Within r²SCAN+rVV10 shifted to the HSE06 gap, C7H5Cl2NO2 in P212121 is found to have a static refractive index n(0) of 1.80, an ε_∞ of 3.22, an index of refraction at 589 nm of 1.84, a long-wavelength refractive-index anisotropy of 0.042, a Δn(589 nm) of 0.052 and an Abbe value of 22.